Computed values

We ran DFT-HSE06 on Zn₂Ga₃MoO₈ (space group P4₃22, No. 95) and found that its ΔHf is -1.82 eV per atom.
We ran r2SCAN+rVV10 on Mn2GeSe4 (space group Pnma) and found that its ΔHf is -0.66 eV per atom.
When Cu₆Sn (space group P3, No. 143) is calculated with DFT-r2SCAN, the ΔHf is 0.03 eV per atom.
When Rb2Bi3Sc2TiOs3O18 (space group P3) is calculated with DFT-HSE06, the ΔHf is -1.73 eV per atom.
We ran HSE06+D3 on PtGa₂SiS₆ (space group P4₂/m, No. 84) and found that its ΔHf is -0.71 eV per atom.
When Ag₄PtSe₃ (space group R3̄, No. 148) is calculated with r2SCAN+rVV10, the ΔHf is -0.17 eV per atom.
We ran DFT-r2SCAN on CoPb (space group P4/nmm, No. 129) and found that its ΔHf is 0.33 eV per atom.
We ran DFT-r2SCAN on ScZn₂Ge₃ (space group P3m1, No. 156) and found that its ΔHf is -0.28 eV per atom.